First-principles data

| Compound | Space group | Case | Method | Remark | Result |
|---|---|---|---|---|---|
| NaCdPO4 | I-4 | -3% biaxial strain in the (100) plane | PBEsol | - | calculated smallest direct gap 3.751 eV |
| N1 V2 Zr1 | P4/nmm | - | AM05 | doubtful: it includes the strain energy of another functional's geometry | formation energy -1.01 eV per atom |
| Ba1 P2 Ta2 | I4/mmm | - | HSE06 | - | formation energy -0.89 eV per atom |
| Al2 Be1 P4 Si1 | I$\bar{4}$2m | - | r2SCAN | without LO-TO splitting | highest zone-center phonon 544 cm⁻¹ |